Computed values

crystal  space group  case  theory  remark  result
BaCaNi  P2$_{1}$/m, No. 11  -  PET-OMat-S (machine-learned potential)  -  energy of formation -0.07 eV/atom
ScHfCoZn (1 1 0)  P4mm, No. 99  4.5 Å thin film  hybrid DFT (HSE06)  -  computed band gap 0.00 eV
K$_{2}$Rh$_{2}$SeS$_{3}$  Cm, No. 8  -  DFT-PBEsol  -  bulk modulus 68 GPa
HgZn3SeTe3  P3m1  Bi substituting for Te (next to 1 Hg and 3 Zn), 1 in 12  DFT (r2SCAN)  -  lattice constant a 4.299 Å; lattice constant c 14.36 Å; mean distance from the doped site to its 4 nearest neighbours 2.671 Å; change in volume per atom 0.030 %
LaNi$_{2}$O$_{4}$  C2/c, No. 15  K$_\text{La}$ defect, substituted fraction x = 1/4  DFT (r2SCAN)  doubtful  substitution energy 6.41 eV
CoPd$_{3}$ (11$\bar{2}$0)  R$\bar{3}$m, No. 166  8.1 Å thin film  MS-B86bl  -  net moment 0.78 μB/atom
Fe$_{4}$TiSi$_{3}$  P4/mmm, No. 123  Sn$_\text{Si}$ defect (site 1 of 3), substituted fraction x = 1/12  DFT-PBEsol  -  density of states within about 0.4 eV of the Fermi level 0.431 states/eV per atom
Na$_{3}$AuO$_{2}$ (1 0 0)  P4$_{2}$/mnm, No. 136  4.8 Å thin film  DFT (r2SCAN)  -  surface energy 0.57 J/m2
Zr5Se4  I4/m  (110) surface, 7.3 Å film  PET-OMat-S (machine-learned potential)  -  surface energy 0.49 J/m2
SrLa2Sn2  P4/mbm  (100) surface, 9.0 Å film  DFT (r2SCAN)  -  mean distance to the nearest neighbour 3.119 Å; distance between the film's outermost nuclei 7.177 Å; shortest distance between two atoms 2.910 Å
ScAu$_{8}$Ag$_{2}$ (1 0 0)  C2/m, No. 12  21.4 Å thin film  r2SCAN+D3(BJ)  -  density of states within about 0.2 eV of the Fermi level 0.267 states/eV per atom
CrPt$_{5}$ (0 1 0)  Cmmm, No. 65  17.5 Å thin film  PBEsol+DMFT  -  largest lasting moment of a d shell in the paramagnet 3.342 μB; largest instantaneous moment of a d shell 3.622 μB
Fe$_{3}$Co$_{3}$Ni  P1, No. 1  Ga$_\text{Co}$ defect (next to 4 Co, 6 Fe and 4 Ni), substituted fraction x = 1/12  AM05  -  density of states within about 0.4 eV of the Fermi level 1.012 states/eV per atom; spin polarisation near the Fermi level -54.32 %; net spin moment of the cell 51.12 μB; largest spin moment on one atom 2.565 μB
Ba$_{2}$CuGe$_{2}$O$_{7}$  P$\bar{4}$2$_{1}$m, No. 113  -  DFT-PBEsol  -  volume 16.1 Å³/atom
Pb$_{2}$CdSnTe$_{4}$  P4mm, No. 99  Sn$_\text{Pb}^{0}$ defect (site 2 of 2), 32 atoms/cell  hybrid DFT (HSE06)  -  density of states within about 0.4 eV of the Fermi level 0.066 states/eV per atom
Mn$_{2}$InTaO$_{6}$  R3, No. 146  -  TM  -  largest spin moment on one atom 4.401 μB
YSi$_{3}$  I4/mmm, No. 139  W$_\text{Y}$ defect (17-fold site), substituted fraction x = 1/8  DFT-PBEsol  -  substitution energy 3.77 eV
CrPd14Te  P4/mmm  neutral Cr-on-Pd antisite (site 4 of 5), 32-atom cell, from the pure elements  DFT (r2SCAN)  doubtful: it includes the strain energy of another functional's geometry  defect formation energy -0.02 eV
Cu2ZnSnO4  Pmm2  -  r2SCAN+D3(BJ)  -  lattice constant a 5.426 Å; lattice constant b 10.90 Å; lattice constant c 4.077 Å
A15 Nb3Pt  Pm-3n  -  SCAN  -  density of states within about 0.4 eV of the Fermi level 1.052 states/eV per atom
InSnBr$_{3}$ (11$\bar{2}$0)  R3c, No. 161  4.0 Å thin film  HISS  -  electron affinity 2.54 eV
Zr$_{6}$NiGa$_{2}$  P$\bar{6}$2m, No. 189  Ga$_\text{i}^{0}$ defect, 27-atom cell, μ$_{i}$ = μ$_{i}$(pure element)  MACE-MPA-0 (machine-learned potential)  -  defect formation energy 1.07 eV
Ba4Ag2N  P21/m  (010) surface, 7.7 Å film  DFT (r2SCAN)  doubtful: the cells may differ in a second way, such as a distortion that only some of them made, so their differences needn't come from the stated change  surface energy 0.23 J/m2
BiAs$_{3}$Se$_{6}$  P2$_{1}$/m, No. 11  -  PET-MAD-S 1.6 (machine-learned potential)  -  bulk modulus 17 GPa
Mg$_{3}$Zr$_{4}$  P6$_{3}$/m, No. 176  -  DFT-PBEsol  -  computed band gap 0.00 eV
BaPtAuBiSb  P2$_{1}$/m, No. 11  -  DFT-PBEsol  -  density of states within about 0.2 eV of the Fermi level 0.346 states/eV per atom; shear modulus (Hill average) 26.65 GPa; Young's modulus (Hill average) 71.86 GPa; Poisson's ratio (Hill average) 0.348; longitudinal speed of sound in a polycrystal 3.207 km/s; transverse speed of sound in a polycrystal 1.547 km/s
Ru$_{2}$CuO$_{6}$  P4$_{2}$/mnm, No. 136  -  MACE-MPA-0 (machine-learned potential)  -  energy of formation -1.00 eV/atom
Li$_{2}$O (lithium oxide)  P4$_{2}$/mnm, No. 136  (1 0 1) face, 12.4 Å thin film  HISS  doubtful: it includes the strain energy of another functional's geometry  surface energy 0.91 J/m2
Ca$_{2}$RuIr$_{3}$Si$_{4}$  P$\bar{4}$m2, No. 115  La$_\text{Ca}$ defect, substituted fraction x = 1/8  DFT-PBEsol  -  density of states within about 0.4 eV of the Fermi level 0.462 states/eV per atom
MgCd3Zn2O6  R3  neutral Cd vacancy, 24-atom cell, from the pure elements  PBEsol+D3(BJ)  doubtful: it includes the strain energy of another functional's geometry  defect formation energy 5.43 eV
HgZn$_{3}$STe$_{3}$ (11$\bar{2}$0)  P3m1, No. 156  4.2 Å thin film  BEEF-vdW  doubtful: it includes the strain energy of another functional's geometry  surface energy 0.11 J/m2
Fe4AlSi3  P4/mmm  In substituting for Al, 1 in 4  r2SCAN+SOC  -  substitution energy 3.20 eV